The etch step (*O)2(*SiH)SiF + HF(g) → (*O)2SiF2 + *SiH2 (HF breaking the Si-Si dimer bond; O inserted in two of its back bonds) on Si(100) 2×1 with both atoms of every dimer bearing one H (A = 1.18 nm² per surface cell) was studied in r2SCAN+rVV10, where its silicon-fluorine distance in the transition-state geometry, for the bond that forms equals 1.98 angstrom, its silicon-hydrogen distance in the transition-state geometry, for the bond that forms equals 1.82 angstrom, its r(F-H) at the TS, bond broken equals 1.17 angstrom, its Si–Si distance at the saddle point, bond broken by the reaction equals 2.76 angstrom and its ω_imag at the TS, lower bound on its absolute value equals 940 cm-1.